Simulation summary

Task: estimate the r2SCAN+U result for Mn9 O10 in P2.
Answer: magnetic moment 0.0 Bohr magnetons per atom